DFT results

HSE06 gives monoclinic Bi2S2Sb (No. 12) (+4.5% (001) biaxial strain) a computed minimum direct energy gap of 0.876 eV, a strain energy of 14.94 meV/atom and a mean biaxial stress (tension positive) of 1.847 GPa.

optB88-vdW gives tetragonal Ca2GeO6Ti (No. 87) a computed minimum direct energy gap of 2.634 eV.

PBEsol gives trigonal Cu2F6Ti (No. 162) a computed minimum direct energy gap of 0.875 eV.

HSE06+D3 gives monoclinic C7H8N4S (No. 4) (-3% (001) biaxial strain) a computed minimum direct energy gap of 3.839 eV.

HSE06 predicts that tetragonal In2PbTe4 (No. 97) has a computed minimum direct energy gap of 1.283 eV and a mh* (harmonic average over directions) of 0.515 m0.

r2SCAN+D3(BJ) predicts that monoclinic C10H5F5Fe (No. 11) (under 2 GPa pressure) has a computed minimum direct energy gap of 3.267 eV.

HSE06 gives monoclinic BaSiTe3 (No. 12) a computed minimum direct energy gap of 1.683 eV and a mh* (harmonic average over directions) of 0.476 m0.

DSH gives tetragonal AgNaO4PTl (No. 82) a computed minimum direct energy gap of 5.530 eV.

DD-r2SCANH+SOC predicts that hexagonal InS2Sc (No. 194) has a computed minimum direct energy gap of 2.315 eV.

MS1 gives monoclinic C5H4F2OS2 (No. 15) (+1.5% equibiaxial strain in (100), other strain components zero) a computed minimum direct energy gap of 3.871 eV.

r2SCAN gives cubic Ba4Ga6O12S (No. 217) (lattice fixed to that of Sr4Ga6O12S) a computed minimum direct energy gap of 2.911 eV.

HSE06 gives orthorhombic Br2Cl2Cs2F2Si (No. 69) a computed minimum direct energy gap of 5.187 eV.

r2SCAN predicts that Cs2SiH6 (Fm-3m) (+1% uniaxial strain along [001]) has a computed minimum direct energy gap of 3.164 eV.

HSE06 predicts that monoclinic CdPbSe2 (No. 12) has a computed minimum direct energy gap of 1.731 eV.

DD-r2SCANH predicts that monoclinic AsFO (No. 9) (+3% (100) biaxial strain) has a computed minimum direct energy gap of 7.625 eV.

HSE06 predicts that monoclinic Al6As6BiIn2Sb (No. 8) ([100], [010] shear strain component = +3%) has a computed minimum direct energy gap of 0.734 eV, a strain energy of 2.167 meV/atom and a shearing stress of 0.888 GPa.

CAM-B3LYP predicts that wurtz-stannite Ag2HgGeS4 (Pmn21) has a computed minimum direct energy gap of 4.068 eV.

DD-r2SCANH predicts that tetragonal CH4N2Se (No. 113) has a computed minimum direct energy gap of 6.494 eV.

HSE06 gives WTe2 (P-6m2) (-1.5% biaxial strain in the (0001) plane) a computed minimum direct energy gap of 1.593 eV.

DSH gives tetragonal copper(I) azide (CuN3) (No. 141) (under 4 GPa pressure) a computed minimum direct energy gap of 2.435 eV. In the lab, CuN3 (I41/a) at ambient pressure shows a band gap of 4.17 eV.

DD-RSH-CAM predicts that MgC2 (P42/mnm) (+1.6% biaxial strain in the (001) plane, other dimensions held) has a computed minimum direct energy gap of 4.995 eV and a median photon energy hν for optical transitions of 9.013 eV.

r2SCAN+rVV10 gives monoclinic Mo3O12W (No. 8) a computed minimum direct energy gap of 2.022 eV.

LDA predicts that β-arsenic telluride (remark: doubtful: the gap is so narrow that the bands may be crossed or inverted) has a computed minimum direct energy gap of 0.126 eV. As measured, As2Te3 (C2/m) has a band gap of 1.0 eV (298 K).

DD-RSH-CAM gives RbBeP (P63/mmc) a computed minimum direct energy gap of 1.874 eV.